Calculated properties

When YAg$_3$Ni$_4$O$_{12}$ (Im$\bar{3}$) is calculated with r²SCAN+U, the highest NQR line (Ni) is 2.35 MHz, the field gradient Vzz (O) is -13.4 ×10²¹ V/m², the field gradient's asymmetry (O) is 0.08, the quadrupole coupling size (O) is 8.27 MHz and the highest NQR line (O) is 2.48 MHz.
We ran r2SCAN on monoclinic Ir1 Li4 O6 Zr1 (C2, No. 5) and found that its hole mass (at 20° from c) is 3.3 m_e, its hole mass (at 20° from the normal to the bc plane) is 5.2 m_e and its hole mass (along b) is 12 m_e.
When Y4MgCr3O12 (P-1) is calculated with r²SCAN+U, the electron mass (at 3° from b) is 1.5 m_e, the electron mass (at 5° from the normal to the bc plane) is 5.5 m_e and the electron mass (at 5° from c) is 39 m_e.
We ran r2SCAN on NaGdCr$_2$O$_8$ (I$\bar{4}$m2) and found that its energy of formation is -2.38 eV per atom.
When KLi$_3$Mn$_4$F$_{12}$ (Im$\bar{3}$) is calculated with r²SCAN+U, the net moment is 0.00 μB per atom.
When ZrTe$_2$Br$_5$ (C2/m) is calculated with r²SCAN+rVV10, the band centre from the valence band top (filled shells, Br 4p) is -1.88 eV.
When AcRuTlH$_6$ (P3m1) is calculated with r2SCAN, the field gradient Vzz (Ac) is 16.2 ×10²¹ V/m², the field gradient's asymmetry (Ac) is 0.00, the field gradient Vzz (Ru) is -4.10 ×10²¹ V/m², the field gradient's asymmetry (Ru) is 0.00, the quadrupole coupling size (Ru) is 45.6 MHz and the highest NQR line (Ru) is 13.7 MHz.
We ran r2SCAN on Y$_5$Mo$_2$C$_7$ (Cmmm) and found that its bulk modulus is 149 GPa.
When PdRh$_2$Se$_4$ (C2/m) is calculated with r2SCAN, the permittivity at 633 nm (ε1) is -0.26 and the permittivity at 633 nm (ε2) is 20.
When CaAgIn$_2$ (Cmcm) is calculated with r2SCAN, the field gradient Vzz (Ca) is 1.25 ×10²¹ V/m², the field gradient's asymmetry (Ca) is 0.48, the quadrupole coupling size (Ca) is 1.23 MHz, the highest NQR line (Ca) is 0.258 MHz, the field gradient Vzz (Ag) is -2.88 ×10²¹ V/m² and the field gradient's asymmetry (Ag) is 0.43.
When Co$_4$Al$_{11}$ (P$\bar{1}$) is calculated with r2SCAN, the volume is 13.5 Å³ per atom.
We ran HSE06 on NiZr$_2$Se$_4$ (Cm) and found that its computed least direct gap is 0.45 eV, its computed band gap with spin-orbit coupling is 0.34 eV and its computed least direct gap with spin-orbit coupling is 0.40 eV.
We ran HSE06 on C16H18ClNO3 (P-1) and found that its computed band gap is 1.90 eV.
We ran r2SCAN on TiRhPtGa (I-4m2) and found that its states at the Fermi level per eV per atom of its element (Ti 3d) is 0.39, its states at the Fermi level per eV per atom of its element (Rh 4d) is 0.18, its states at the Fermi level per eV per atom of its element (Pt 5d) is 0.11, its states at the Fermi level per eV per atom of its element (Ga 4s) is 0.004 and its states at the Fermi level per eV per atom of its element (Ga 4p) is 0.11.
We ran r2SCAN on PbAu$_2$S$_4$ (I4$_1$/a) and found that its band centre from the valence band top (filled shells, S 3p) is -2.86 eV.
We ran r²SCAN+rVV10 on K$_3$CeSc$_3$Se$_8$ (R$\bar{3}$m) and found that its nearest neighbours (Sc–Se) is 2.72 Å, its nearest neighbours (Ce–Se) is 2.84 Å and its nearest neighbours (K–Se) is 3.26 Å.
When LaAgGa (Pmma) is calculated with r2SCAN, the unscreened plasma energy of free electrons is 3.67 eV, the least unscreened plasma energy over polarisations is 2.98 eV, the lowest plasmon is 11.76 eV, the sunlight absorbed by an opaque piece is 45 %, the daylight through a 10 nm film is 28 % and the width of hyperbolic range is 0.00 eV.
We ran r2SCAN on LaRuIr$_2$Ga$_4$ (R$\bar{3}$m) and found that its electrons per atom (filled shells, Ir 5d) is 8.1, its band centre from the Fermi level (filled shells, Ir 5d) is -2.68 eV, its electrons per atom (filled shells, Ga 4s) is 1.0, its band centre from the Fermi level (filled shells, Ga 4s) is -7.07 eV, its electrons per atom (filled shells, Ga 4p) is 2.0 and its band centre from the Fermi level (filled shells, Ga 4p) is -3.69 eV.
We ran r2SCAN on PdCu$_2$Ag (Cmmm) and found that its permittivity at 633 nm (ε1) is -12 and its permittivity at 633 nm (ε2) is 15.
We ran r2SCAN on Ti$_2$NiPdCu$_2$In$_2$ (P$\bar{4}$m2) and found that its mean interband ε2 from 800 to 2500 nm is 32.
When Ni$_4$Cu$_2$Si$_7$ (C2/m) is calculated with r2SCAN, the states at the Fermi level per eV per atom of its element (Ni 3d) is 0.14, the states at the Fermi level per eV per atom of its element (Cu 3d) is 0.069 and the states at the Fermi level per eV per atom of its element (Si 3p) is 0.15.
We ran r2SCAN on Na$_3$Mn$_2$CrSe$_6$ (C2/m) and found that its site moments (Mn) is 4.01 μB and its site moments (Cr) is 2.95 μB.
We ran r2SCAN on SrPbAc$_2$O$_6$ (R3) and found that its mean Bader charge (Sr) is 1.57 e, its mean Bader charge (Pb) is 2.07 e, its mean Bader charge (Ac) is 2.26 e and its mean Bader charge (O) is -1.36 e.
We ran r2SCAN on TaVPt$_6$ (P4/mmm) and found that its reflectance (450 nm) is 60 %, its reflectance (550 nm) is 57 %, its reflectance (633 nm) is 58 % and its reflectance (650 nm) is 57 %.